First-principles data

compound	symmetry	method	enthalpy of formation [eV per atom]
Cd$_3$Sn$_5$O$_8$	No. 99	r²SCAN+D3(BJ)	-1.11